crystal & space group & case & theory & remark & result \\
\hline
Al$_2$PAs & R3m & uniaxial ε_[0001] = +1%, ε$_⊥$ = 0 & GW (G₀W₀@PBE) & - & computed energy band gap 2.03 eV \\
ScHfCo$_4$ & F$\bar{4}$3m & - & SevenNet-0 (machine-learned potential) & - & volume 13.4 A^3/atom \\
IrNiSi & F-43m & - & PET-OMat-S (machine-learned potential) & - & lowest zone-centre optic mode frequency (negative when imaginary) 177.1 cm^-1 \\
CdTe & P6$_3$/mmc & - & PBE+D3 & doubtful: it includes the strain energy of another functional's geometry & ΔE relative to the B1 phase 41.27 meV per atom \\
CdHgSnSe$_4$ & I$\bar{4}$ & - & GGA-PBE & - & harmonic average of the effective mass of holes over crystal directions 0.187 m₀ \\
TiWSi$_4$ & F222 & - & GGA-PBE & - & volume 13.9 A^3/atom \\
PtCuAl & I4mm & at 6 gigapascals & GGA-PBE & - & N(E) within ~0.2 eV of E$_F$ 0.360 states/eV per atom; average Fermi velocity 8.137 10⁵ m/s \\
TaMoSe$_2$Te$_2$ & P3m1 & - & rev-vdW-DF2 & - & computed energy band gap 0.00 eV \\
Ti$_3$W$_3$Ru$_7$ & R3m & biaxial ε$_∥$ = -1.2%, (0001) plane & GGA-PBEsol & - & lattice parameter a 4.954 angstrom; cell length c 26.75 angstrom; mass density 12.29 g/cc; mean nearest-neighbour (NN) spacing 2.569 angstrom; smallest first-neighbour distance of tungsten 2.721 angstrom; distance from W to its farthest first-shell neighbor 3.135 angstrom \\
Al$_3$Pd$_2$ & P$\bar{3}$m1 & in the Al$_3$Ni$_2$ lattice & GGA-PBEsol & - & mean nearest-neighbour (NN) spacing 2.382 angstrom; Pd-site bond length averaged over the 11 nearest neighbours 2.545 angstrom \\
Al$_2$O$_3$ & Pna2$_1$ & biaxial ε$_∥$ = +2%, (001) plane & rigid-ion Morse (force field) & - & E(ε) − E(0) 9.597 meV per atom; average in-plane stress (tensile positive) 8.657 GPa \\
YScAl4N6 & Cm & - & PBEsol0 & - & computed energy band gap 4.43 eV \\
Pb$_2$FeTaO$_6$ & Pmm2 & - & GGA-PBE & not the ground state & distance from Pb to its farthest first-shell neighbor 2.835 angstrom \\
GeGa$_2$Te$_4$ & R$\bar{3}$m & - & rev-vdW-DF2 & - & formation energy -0.06 eV/atom \\
GeSb$_2$Se$_2$Te$_2$ & I$\bar{4}$m2 & - & DFT-LDA & - & volume 28.4 A^3/atom \\
Ba$_3$Al$_3$SiGe$_2$ & R32 & - & SCAN & - & volume 28.2 A^3/atom \\